{"compound": "monoclinic SrMoSiO6", "space_group": "Pc", "method": "r2SCAN", "theoretical density [g/cm^3]": 3.79, "signed distance to the hull of all other phases (positive above) [meV per atom]": 46, "E_coh per atom [eV/atom]": 6.05}
{"compound": "tetragonal SrHf2H6", "space_group": "P4/nmm", "system": "(001) surface", "method": "r2SCAN", "surface energy σ [J/m2]": 0.37}
{"compound": "orthorhombic Sr2PdO3", "space_group": "Immm", "method": "r2SCAN+rVV10", "theoretical band gap [eV]": 0.58}
{"compound": "monoclinic Cu2O(O2)", "space_group": "C2/c", "method": "r2SCAN+U", "largest local moment [μ_B]": 0.61, "saturation magnetization [T]": 0.00, "energy advantage of parallel spin alignment over the best alternative arrangement [meV per magnetic atom]": -50}
{"compound": "monoclinic Bi2NiSiS6", "space_group": "P2_1/c", "method": "r2SCAN+rVV10", "theoretical density [g/cm^3]": 5.26, "signed distance to the hull of all other phases (positive above) [meV per atom]": 41, "E_coh per atom [eV/atom]": 3.85}
{"compound": "tetragonal Li9Ca2AlNF13", "space_group": "I4mm", "method": "HSE06", "theoretical band gap [eV]": 4.01}
{"compound": "cubic LiBiSe2", "space_group": "Fd-3m", "method": "HSE06", "theoretical Eg^dir [eV]": 2.25}
{"compound": "triclinic BaCrHfO6", "space_group": "P-1", "method": "r2SCAN", "atomic volume [Å³/atom]": 14.3}
{"compound": "tetragonal MgMoO", "space_group": "P4/mmm", "method": "r2SCAN", "remark": "the magnetic order is undecided", "largest local moment [μ_B]": 0.23, "saturation magnetization [T]": 0.05, "absolute value of the spin polarization at EF [%]": 10, "energy advantage of parallel spin alignment over the best alternative arrangement [meV per magnetic atom]": 0.0}
{"compound": "tetragonal Fe7CoRh6", "space_group": "P4/mmm", "method": "r2SCAN", "total magnetic moment per atom [μ_B/atom]": 2.23}
{"compound": "G-type La2Si2O7", "method": "r2SCAN", "ε∞ (r2SCAN)": 3.20}
{"compound": "orthorhombic MnFe7B4", "space_group": "Amm2", "system": "double counting: fixed, bands: r2scan, kelvin: 600", "method": "r2SCAN+DMFT at 600 K with a fixed double counting", "magnetic-ion PDOS normalized to the total DOS at the poorer DMFT gap edge (0 when the gap is absent or determined by a wide band) [%]": 0.00}